First-principles data

1. the reaction H2* + Cl* → HCl* + H* on Si-terminated CoSi2(111) precovered with 9.9 Cl per nm², 1.12 nm² cell: harmonic transition-state theory on rev-vdW-DF2 (remark: this method missed its lab check on clean surfaces' barriers; the surface itself rearranges; the layer rearranges into a lower form than its reference; the layer has a lower arrangement that the search missed; the barrier may be too high, as the path starts above the reactants' lowest state; may include a further rebuilding of the surface) 200 °C forward rate constant per site at unit coverages, log10(k/s⁻¹) -13.9, 300 °C forward rate constant per site at unit coverages, log10(k/s⁻¹) -9.7, 400 °C forward rate constant per site at unit coverages, log10(k/s⁻¹) -6.8, log10 k_b (s⁻¹ per site, unit coverages) at 300 °C -9.1
2. H₂* + I* → HI* + H* on an Hf/N-terminated HfN(100) slab: harmonic transition-state theory on optB88-vdW//rev-vdW-DF2 (remark: the same calculation in rev-vdW-DF2 missed its lab check on barriers; freeing the products takes more than this barrier; the path's real top is probably higher; only an estimate, as no saddle converged; a reactant or product has no intact minimum) 200 °C forward rate constant per site at unit coverages, log10(k/s⁻¹) -8.4, 300 °C forward rate constant per site at unit coverages, log10(k/s⁻¹) -4.9, 400 °C forward rate constant per site at unit coverages, log10(k/s⁻¹) -2.4
3. the reaction SiHF* → SiH* + F* on Ni/Si-terminated NiSi(010) (axes b < a < c): harmonic transition-state theory on r²SCAN+rVV10//rev-vdW-DF2 (remark: the same calculation in rev-vdW-DF2 missed its lab check on barriers; the barrier may be far too high, as the top wasn't joined to the reactant; no saddle, as the path falls straight to the products) log₁₀ of the forward rate constant k_f (s⁻¹) at 200 °C 7.2, log₁₀ of the forward rate constant k_f (s⁻¹) at 300 °C 8.2, log₁₀ of the forward rate constant k_f (s⁻¹) at 400 °C 8.8, log10 k_b (s⁻¹ per site, unit coverages) at 300 °C 6.5
4. the reaction Al(CH3)3Cl* → Al(CH3)2Cl* + CH3* on Al-terminated D023-ZrAl3(110): harmonic transition-state theory on optB88-vdW//rev-vdW-DF2 (remark: the same calculation in rev-vdW-DF2 missed its lab check on barriers) log₁₀ of the forward rate constant k_f (s⁻¹) at 200 °C 9.1, log₁₀ of the forward rate constant k_f (s⁻¹) at 300 °C 9.7, log₁₀ of the forward rate constant k_f (s⁻¹) at 400 °C 10.2, log10 k_b (s⁻¹ per site, unit coverages) at 300 °C 5.0
5. elementary step MoF₅* → MoF₄* + F* on the Si termination of Mo₃Si(110) at 14.8 nm⁻² H precoverage, 1.35 nm² surface supercell: harmonic transition-state theory on r²SCAN+rVV10//rev-vdW-DF2 (remark: the same calculation in rev-vdW-DF2 missed its lab check on clean surfaces' barriers; the layer rearranges into a higher form than its reference, and a lower one may exist; it may split as it lands; may be too fast, as any rise to the separated fragments isn't counted; further bonds break past the saddle) log₁₀ of the forward rate constant k_f (s⁻¹) at 200 °C 8.6, log₁₀ of the forward rate constant k_f (s⁻¹) at 300 °C 9.4, log₁₀ of the forward rate constant k_f (s⁻¹) at 400 °C 10.0
6. the reaction AlH3(N(CH3)3)* → AlH3* + N(CH3)3* on Al-terminated Al3Ti(110) precovered with 7.1 CH3 per nm², 1.4 nm² cell: harmonic transition-state theory on r²SCAN+rVV10//rev-vdW-DF2 (remark: the same calculation in rev-vdW-DF2 missed its lab check on clean surfaces' barriers; an adsorbed state may be short-lived; the layer has a lower arrangement that the search missed; the search may have missed a lower arrangement of the layer; the layer is metastable; may be too fast, as any rise to the separated fragments isn't counted) log₁₀ of the forward rate constant k_f (s⁻¹) at 200 °C 10.3, log₁₀ of the forward rate constant k_f (s⁻¹) at 300 °C 10.9, log₁₀ of the forward rate constant k_f (s⁻¹) at 400 °C 11.3
7. elementary step *PF → *F + *P on the Al/Ru-terminated (110) surface of RuAl: harmonic transition-state theory on RPBE//rev-vdW-DF2 log₁₀ of the forward rate constant k_f (s⁻¹) at 200 °C 11.1, log₁₀ of the forward rate constant k_f (s⁻¹) at 300 °C 11.3, log₁₀ of the forward rate constant k_f (s⁻¹) at 400 °C 11.4, log10 k_b (s⁻¹ per site, unit coverages) at 300 °C 8.2
8. the reaction CH3CH2I* → CH3CHI* + H* on Ru(0001) precovered with 2.9 tmm per nm², 1.02 nm² cell, tmm: trimethylenemethane: harmonic transition-state theory on RPBE//rev-vdW-DF2 (remark: further bonds break past the saddle; the reactant is unbound in this method, so this means little) log₁₀ of the forward rate constant k_f (s⁻¹) at 200 °C -18.8, log₁₀ of the forward rate constant k_f (s⁻¹) at 300 °C -13.6, log₁₀ of the forward rate constant k_f (s⁻¹) at 400 °C -9.8